Computed values

A Cl substitutional on O paired with a F substitutional on O (Cl_O–F_O) in α-Al2O3 (charge +1, spin 1/2, about C1 symmetry, nucleus: Al with 5 O at 1.80 to 2.20 Å, with the most spin) was studied in HSE06 (remark: this charge is never the stable one; the isotropic part lacks core polarization), where its smallest-magnitude principal value of the ²⁷Al hyperfine tensor equals 615 MHz, its intermediate-magnitude principal component of A(²⁷Al) equals 615 MHz and its largest-magnitude principal value of the ²⁷Al hyperfine tensor equals 693 MHz.
the gas-phase dissociation Sc(NH2)(OEt)2 → Sc(OEt)2 + NH2 was studied in CCSD(T)//ωB97X-D3(BJ) (remark: not checked against measurements), where its bond dissociation energy at 0 K equals 4.29 eV.
A Si atom (in C2H8NSi; bonded to 2 H and N, and to O of the surface) of the adsorbed product of the step O-SiH2(NEt2)* → O-SiH2(NHEt)* + CH2=CH2 (earlier: SiH2(NEt2)2 binds at O-H and loses NEt2 as HNEt2) on amorphous SiO2 with 4.1 OH per nm² (coverage 0.69 per nm²) was studied in r2SCAN on r2SCAN+rVV10 geometries (remark: one small patch, and a learned potential made the glass; the surface is metastable, as it has a lower form; the product may have lower forms), where its Bader effective charge of silicon in the ground state equals 2.90 e, its Bader charge of Si with the core hole (hole charge included) equals 2.51 e and its increase in the adsorbate's Bader electron population with the core hole (an overestimate of the charge transfer) equals 0.23.
Within r2SCAN, interstitial N paired with a missing Y atom (N_i–v_Y) in Al2Y (space group Fd-3m) (remark: not checked against measurements) is found to have a relative formation energy of N (most stable site = 0) under extreme Al-rich conditions, at which a native defect forms at no energy cost of 0.57 eV, a relative formation energy of N (most stable site = 0) under extreme Y-rich conditions, at which a native defect forms at no energy cost of 3.25 eV and a relative formation energy of N (most stable site = 0) at chemical potentials midway between the two limits of 1.91 eV.
B on Al's site next to interstitial H in wurtzite AlN (space group P63mc) (net spin 1 μB at charge 0 and 0 μB at charge -1, in a metastable form at charge -1) was studied in DD-r2SCAN (remark: one charge is never the lowest (negative U); such values missed their lab check), where its E_rel (q = 0, from the q = -1 geometry) equals 1.44 eV, its S (q = 0, from the q = -1 geometry) equals 22, its effective phonon energy ħΩ in charge state 0, along the 0/-1 configuration coordinate equals 61 meV, its E_rel (q = -1, from the q = 0 geometry) equals 1.19 eV, its S (q = -1, from the q = 0 geometry) equals 16 and its effective phonon energy ħΩ in charge state -1, along the 0/-1 configuration coordinate equals 70 meV.
Within rev-vdW-DF2, the elementary step Ti(CH3)Cl3* → TiCl3* + CH3* on the Si-terminated C54-TiSi2(111) slab bearing 10.3 Cl per nm² (1.36 nm² cell) (remark: this method missed its lab check on clean surfaces' barriers; the surface itself rearranges; the layer rearranges into a lower form than its reference; it may split as it lands; the layer has a lower arrangement that the search missed; counts from the reactant's rearranged layer; may include a further rebuilding of the surface) is found to have an activation barrier relative to the adsorbed reactant of 1.28 eV.
Within r2SCAN, a Ga atom (bonded to 4 O; 2.89 Å from the defect) at an O vacancy holding one H (charge -1; as H on metal; the missing O was bonded to 1 In and 2 Ga; nearest metals Ga at 1.6 Å, In at 1.7 Å, Ga at 2.2 Å, Ga at 3.3 Å and In at 3.4 Å) in a-InGaO (In:Ga = 1:5) (remark: such values missed their lab check; a learned potential made the glass; metals trap two of the electrons, and in HSE06 such forms are almost never as stable as charge +1; includes a lasting rearrangement of the glass) is found to have a quadrupole interaction constant C_Q of the ⁷¹Ga nucleus of 7.1 MHz and an electric-field-gradient (EFG) asymmetry η of 0.84.
ZrSi2 (space group Cmcm) (C49 structure, axes c < a < b, in shear on (100) along [001], other stresses relaxed) was studied in r2SCAN (remark: past the first instability in r2SCAN), where its minimum acoustic wave modulus ρv_min² (14% shear strain) equals 41.5 GPa and its minimum acoustic wave modulus ρv_min² (21% shear strain) equals 13.6 GPa.
An O atom (bonded to 1 In, 2 Ga and 1 Zn; 2.69 Å from the defect) at interstitial H (charge -1; as a hydroxyl; nearest metals Ga at 2.3 Å, Ga at 2.4 Å, In at 2.5 Å, Ga at 2.6 Å and In at 2.9 Å) in amorphous mixed oxide of indium, gallium and zinc in the atomic proportions 1:2:1 was studied in LAK on r2SCAN geometries (remark: such values missed their lab check; a learned potential made the glass; metals trap two of the electrons, and in HSE06 such forms are almost never as stable as charge +1; includes a lasting rearrangement of the glass), where its ¹⁷O C_Q equals 3.05 MHz.
Substitutional Ga paired with substitutional S (Ga_Si–S_Si) in c-Si (charge 0, spin 1/2, about C3v symmetry, nucleus: Si with 3 Si at 2.35 Å and 1 S at 2.39 Å, with the most spin, mean of 3 alike) was studied in HSE06 (remark: probably depends on the cell's size), where its spin-up minus spin-down electron count in the atom's Voronoi cell equals 0.110 electrons, its s-projected spin magnetization within the atom's PAW sphere equals 0.004 electrons, its p-orbital spin population in the atom's PAW sphere equals 0.035 electrons and its d contribution to the site's PAW-sphere spin magnetisation equals 0.001 electrons.
A Si dangling bond (backed by two Si and one Ge, a model of the Pb1 centre) near the interface of SiO2 on strained Si0.75Ge0.25(001), lattice-matched in-plane to Si (1.0 Å into the Si0.75Ge0.25 from interface 1, total charge 0, reaction: Si-F + H2O → Si-OH + HF) was studied in r2SCAN+rVV10 + transition-state theory with a kT/h prefactor (remark: one path at one site in one model; a higher saddle may be missing; not checked against measurements), where its log10 of the ZPE-corrected forward rate constant in s⁻¹ at 125 °C equals -4.8, its log10 of the ZPE-corrected forward rate constant in s⁻¹ at 400 °C equals 2.7, its common logarithm of the zero-point-corrected back-reaction rate in s⁻¹ at 125 °C equals -0.2 and its common logarithm of the zero-point-corrected back-reaction rate in s⁻¹ at 400 °C equals 5.4.
Within HSE06, an Al substitutional on Hf paired with interstitial H (Al_Hf–H_i) in HfZrO4 (space group Pc) (polar orthorhombic phase, Hf and Zr in alternate (001) planes, charge -1, spin 1/2, about C1 symmetry, nucleus: Zr with 7 O at 2.06 to 2.48 Å, with the most spin) (remark: hardly checked against measurements for such a metal; this charge is never the stable one; the orbital term is left out, and may be large; the isotropic part lacks core polarization) is found to have a ⁹¹Zr anisotropic hyperfine coupling constant b (A∥ = a + 2b) of -17.5 MHz.